DFT results

Formula & Space group & Theory & Net magnetic moment [μB/atom] \\
\hline
K2NaAs & Cmcm & HSE06 hybrid DFT & 0.00 \\
InThSe & P4/nmm & r2SCAN meta-GGA & 0.00 \\
alpha-CsPbI3 & Pm-3m & r²SCAN+rVV10 & 0.00 \\
LaAgCd & P-62m & r2SCAN meta-GGA & 0.00 \\
Cs2MgSiCl6 & Fm-3m & r²SCAN+rVV10 & 0.00 \\
LiCePO & P4/nmm & r2SCAN meta-GGA & 0.00 \\
ScOCl & Pmmn & r2SCAN meta-GGA & 0.00 \\
Mo3SiP2 & P-6m2 & r2SCAN meta-GGA & 0.00 \\
SbS2 & R-3m & r2SCAN meta-GGA & 0.00 \\
CaLu2C6 & I4/mmm & r2SCAN meta-GGA & 0.00 \\
TlAlO2 & Fd-3m & r2SCAN meta-GGA & 0.00 \\
Cs6CdC48 & Cmmm & GGA-PBEsol & 0.00 \\
TlSn2Se2Cl & Pmn21 & optB86b-vdW & 0.00 \\
LiMgPt & F-43m & r2SCAN meta-GGA & 0.00 \\
LiLuO2 & P-421m & r2SCAN meta-GGA & 0.00 \\
Bi3TeCl7 & P3m1 & HSE06+D3 & 0.00 \\
RbZrS2 & P6_3/mmc & r2SCAN meta-GGA & 0.00 \\
NaCuCo2O4 & P-3m1 & r²SCAN+U & 0.00 \\
LiRh2Sb & Fm-3m & r2SCAN meta-GGA & 0.00 \\
Li6Zr2Pt4Cd3 & I4/mmm & GGA-PBEsol & 0.00 \\
Rb2Cd3SnBi4 & P-4m2 & r²SCAN+rVV10 & 0.00 \\
TiP-type HfAs & P63/mmc & r2SCAN meta-GGA & 0.00 \\
PdAg2S & Cmcm & r2SCAN meta-GGA & 0.00 \\
BaAu2TiS4 & I222 & r2SCAN meta-GGA & 0.00 \\